N on O's site next to N on O's site in monoclinic ZrO2 [P21/c] (charge -1, spin 1/2, on the O site with 4 Zr at a mean 2.21 Å and the O site with 4 Zr at a mean 2.21 Å, about Ci symmetry, nucleus: Zr with 6 O at 2.05 to 2.30 Å and 1 N at 2.18 Å, 2.18 Å from the atom with the most spin, mean of 2 alike) was studied in r²SCAN on HSE06 geometries (remark: this charge is never the stable one), where its quadrupolar coupling constant of ⁹¹Zr equals -21.9 MHz and its N↑ − N↓ in the atom's Voronoi cell equals 0.008 electrons.